Calculated properties

formula & space group & system & theory & remark & result & observed \\
\hline
Sb₃Ga₃P₂As₄ & Cm & - & PET-OMat-S (machine-learned potential) & - & formation energy -0.07 eV per atom & - \\
VOSe & Pmn2₁ & - & DFT-PBEsol & - & formation energy -1.34 eV per atom & - \\
Ti₂HfSiO₈ & Pm & under uniaxial strain of +3% in the [010] direction, other dimensions fixed & DFT-PBEsol & - & mean electron effective mass 1.19 electron masses & - \\
Ga₂ZnTe₄ & Ama2 & - & DFT-PBEsol & doubtful: it includes the strain energy of another functional's geometry & energy relative to the I-4 order 13.98 meV/atom & - \\
HgLiB₂C₂ & P3̄m1 & at p = 2 GPa & PBE+D3(BJ) & - & change in volume -2.276 % & - \\
CrCoBa₃O₆ & R3̄c & - & PBE+U & - & net magnetic moment 0.27 μB per atom & - \\
WMoO6 & - & sheet, +1.5% uniaxial strain along a shortest lattice vector & rev-vdW-DF2 & doubtful & ionization potential 8.16 eV & - \\
hcp Zn & P63/mmc & -2% uniaxial strain along [0001] & DFT-PBEsol & without LO-TO splitting & highest zone-center phonon frequency 167 cm⁻¹ & unstrained Zn (hcp, P63/mmc): highest zone-centre phonon = 4.57 THz, or 152 cm⁻¹ (80 K, Γ3+ mode) \\